one Nb atom on free-standing monolayer 1H-WS2 with two S vacancies, one in each face and as close as they can be, at the transition state for passing through; r2SCAN+rVV10; d_⊥ from the sheet mid-plane 0.00 Å; net Bader charge of Nb 0.74 e; Hirshfeld magnetic moment of Nb 0.53 μB; N↑ − N↓ 1 μB; d_min(Nb–W) 2.35 Å; d_min(Nb–S) 2.68 Å
one Hf atom on free-standing monolayer 1H-TaS2 with two S vacancies, one in each face and as close as they can be, at the transition state for passing through; rev-vdW-DF2; d_⊥ from the sheet mid-plane 0.53 Å; net Bader charge of Hf 1.42 e; Hirshfeld magnetic moment of Hf 0.00 μB; N↑ − N↓ 0 μB; d_min(Hf–S) 2.48 Å; d_min(Hf–Ta) 2.77 Å
one Ru atom on free-standing pristine monolayer 1H-WSe2, at 2% biaxial tension, at its energetically most favourable site; r2SCAN+rVV10; d_⊥ from the sheet mid-plane 1.29 Å; net Bader charge of Ru -0.06 e; Hirshfeld magnetic moment of Ru 0.00 μB; N↑ − N↓ 0 μB; d_min(Ru–W) 2.19 Å; d_min(Ru–Se) 2.36 Å
single Zr atom on suspended 1H-MoS2 monolayer with a 21.8° 5-7 tilt grain boundary having S-S bonds, at its energetically most favourable site; r2SCAN+rVV10; d_⊥ from the sheet mid-plane 0.00 Å; net Bader charge of Zr 1.71 e; d_min(Zr–S) 2.51 Å; d_min(Zr–Mo) 2.71 Å
one Rh atom on free-standing pristine monolayer 1H-MoS2, at 4% biaxial tension, as adsorbed; r2SCAN+rVV10 (remark: this method missed its lab check); d_⊥ from the sheet mid-plane 2.64 Å
Na single atom on suspended monolayer h-BN with a single V_B defect, activated state for permeation through the membrane; r2SCAN+rVV10; d_⊥ from the sheet mid-plane 0.06 Å; net Bader charge of Na 0.83 e; Hirshfeld magnetic moment of Na 0.07 μB; N↑ − N↓ 2 μB; d_min(Na–N) 1.99 Å; d_min(Na–B) 2.50 Å
one Pt atom on free-standing monolayer h-BN with a four-atom hole (one N and its three neighbours) whose 6 rim atoms are replaced by O, at the transition state for passing through; r2SCAN+rVV10; d_⊥ from the sheet mid-plane 0.00 Å; net Bader charge of Pt -0.01 e; Hirshfeld magnetic moment of Pt 0.00 μB; N↑ − N↓ 0 μB; d_min(Pt–O) 2.57 Å; d_min(Pt–B) 2.95 Å
single Ir atom on freestanding 1H-phase MoS2 monolayer with both S atoms removed from each of two neighbouring columns, as adsorbed; r2SCAN+rVV10 (remark: this method missed its lab check); d_⊥ from the sheet mid-plane 1.41 Å
one Ru atom on free-standing monolayer 1H-MoS2 with a vacancy of one Mo and all its six S neighbours, where it lands; r2SCAN+rVV10 (remark: this method missed its lab check); d_⊥ from the sheet mid-plane 0.00 Å
single Nb atom on freestanding 1H-MoSe2 monolayer with an Se divacancy formed by removing the top and bottom Se atoms of one column, activated state for permeation through the membrane; r2SCAN+rVV10; d_⊥ from the sheet mid-plane 0.02 Å; net Bader charge of Nb 1.19 e; Hirshfeld magnetic moment of Nb 0.25 μB; N↑ − N↓ 1 μB; d_min(Nb–Se) 2.44 Å; d_min(Nb–Mo) 2.49 Å
one Ag atom on free-standing monolayer h-BN with a four-atom hole (one N and its three neighbours) whose 6 rim atoms are replaced by O, at the transition state for passing through; r2SCAN+rVV10; d_⊥ from the sheet mid-plane 0.00 Å; net Bader charge of Ag 0.25 e; Hirshfeld magnetic moment of Ag 0.46 μB; N↑ − N↓ 1 μB; d_min(Ag–O) 2.58 Å; d_min(Ag–B) 2.96 Å
one Ir atom on free-standing pristine monolayer InSe, where it lands; r2SCAN+rVV10 (remark: this method missed its lab check); d_⊥ from the sheet mid-plane 2.65 Å
single Re atom on suspended 1H-MoS2 monolayer with a 21.8° 5-7 tilt grain boundary having Mo-Mo bonds, as adsorbed; r2SCAN+rVV10 (remark: this method missed its lab check); d_⊥ from the sheet mid-plane 1.23 Å
one Al atom on free-standing pristine monolayer 1H-WSe2, at 2% biaxial tension, as adsorbed; r2SCAN+rVV10 (remark: this method missed its lab check); d_⊥ from the sheet mid-plane 3.41 Å
one Al atom on defect-free freestanding single-layer InSe, as adsorbed; r2SCAN+rVV10 (remark: this method missed its lab check); d_⊥ from the sheet mid-plane 4.34 Å
lone sodium (Na) atom on free-standing pristine graphene, lattice stretched 6% in both in-plane directions, activated state for permeation through the membrane; r2SCAN+rVV10; d_⊥ from the sheet mid-plane 0.21 Å; net Bader charge of Na 0.81 e; Hirshfeld magnetic moment of Na 0.06 μB; N↑ − N↓ 1 μB; d_min(Na–C) 2.09 Å; ΔE_def(sheet) 10.73 eV
single Re atom on freestanding graphene with a H-terminated four-atom hole (one C and its three neighbours), one H on each of 6 rim atoms, activated state for permeation through the membrane; r2SCAN+rVV10; d_⊥ from the sheet mid-plane 0.10 Å; net Bader charge of Re 1.11 e; Hirshfeld magnetic moment of Re 1.31 μB; N↑ − N↓ 1 μB; d_min(Re–H) 1.63 Å; d_min(Re–C) 1.93 Å
single Pd atom on defective monolayer h-BN (divacancy, free-standing), activated state for permeation through the membrane; r2SCAN+rVV10; d_⊥ from the sheet mid-plane 0.00 Å; net Bader charge of Pd 0.15 e; Hirshfeld magnetic moment of Pd 0.62 μB; N↑ − N↓ 2 μB; d_min(Pd–N) 2.02 Å; d_min(Pd–B) 2.05 Å
one Ag atom on a free-standing octahedral (1T) SnS2 monolayer missing one S atom from the upper face and a nearest S atom from the lower face, at its energetically most favourable site; r2SCAN+rVV10; d_⊥ from the sheet mid-plane 1.18 Å; net Bader charge of Ag 0.19 e; Hirshfeld magnetic moment of Ag 0.06 μB; N↑ − N↓ 1 μB; d_min(Ag–S) 2.59 Å; d_min(Ag–Sn) 2.86 Å
one Au atom on defect-free freestanding single-layer 1T-HfS2, as adsorbed; r2SCAN+rVV10 (remark: this method missed its lab check); d_⊥ from the sheet mid-plane 2.02 Å
Ti on free-standing 1L h-BN with a V_B under +6% biaxial strain (tensile), as adsorbed; r2SCAN+rVV10 (remark: this method missed its lab check); d_⊥ from the sheet mid-plane 0.60 Å
one Mo atom on free-standing monolayer 1H-MoS2 with one Mo vacancy, as adsorbed; r2SCAN+rVV10 (remark: this method missed its lab check); d_⊥ from the sheet mid-plane 0.00 Å
Ti adatom on porous free-standing graphene lacking one six-atom ring, with 6 in-plane O atoms taking the place of the rim atoms, as adsorbed; r2SCAN+rVV10 (remark: this method missed its lab check); d_⊥ from the sheet mid-plane 0.00 Å
one V atom on defect-free freestanding single-layer 1H-MoS2, as adsorbed; r2SCAN+rVV10 (remark: this method missed its lab check); d_⊥ from the sheet mid-plane 2.83 Å
single Ca adatom on freestanding single-layer h-BN with an B-centred tetravacancy (central B and its three neighbours removed), as adsorbed; r2SCAN+rVV10 (remark: this method missed its lab check); d_⊥ from the sheet mid-plane 1.06 Å
one H atom on free-standing pristine hexagonal bilayer SiO2, at its deepest site; r2SCAN+rVV10; absolute height relative to the sheet midplane 0.03 Å; net Bader charge of hydrogen 0.01 e; magnetic moment in the PAW sphere of H 0.38 μB; nearest-neighbour H(guest)–O(sheet) separation 3.03 Å; nearest-neighbour H(guest)–Si(sheet) separation 3.42 Å; displacement of the most displaced sheet atom 0.03 Å
single Ni atom on freestanding 1H-MoS2 monolayer with an S divacancy formed by removing the top and bottom S atoms of one column, activated state for permeation through the membrane; r2SCAN+rVV10 (remark: the top is a crossing of two electronic states); d_⊥ from the sheet mid-plane 0.56 Å; net Bader charge of Ni -0.49 e; d_min(Ni–Mo) 2.18 Å; ΔE_def(sheet) 2.59 eV
Zr adatom on porous free-standing graphene lacking one six-atom ring, with 6 in-plane N atoms taking the place of the rim atoms, as adsorbed; r2SCAN+rVV10 (remark: this method missed its lab check); d_⊥ from the sheet mid-plane 0.00 Å
one Ti atom on free-standing pristine monolayer 1H-WSe2, where it lands; r2SCAN+rVV10 (remark: this method missed its lab check); d_⊥ from the sheet mid-plane 3.30 Å
one Cr atom on defect-free freestanding single-layer GaSe, activated state for permeation through the membrane; r2SCAN+rVV10; d_⊥ from the sheet mid-plane 1.41 Å; net Bader charge of Cr 0.77 e; Hirshfeld magnetic moment of Cr 3.55 μB; N↑ − N↓ 4 μB; d_min(Cr–Ga) 2.31 Å; d_min(Cr–Se) 2.51 Å
single Pd atom on freestanding graphene with a four-atom vacancy (one C atom and its three neighbours missing), as adsorbed; r2SCAN+rVV10 (remark: this method missed its lab check); d_⊥ from the sheet mid-plane 0.00 Å
one Cd atom on free-standing monolayer h-BN with a single B vacancy whose 3 rim atoms are replaced by O, where it lands; r2SCAN+rVV10 (remark: this method missed its lab check); d_⊥ from the sheet mid-plane 2.85 Å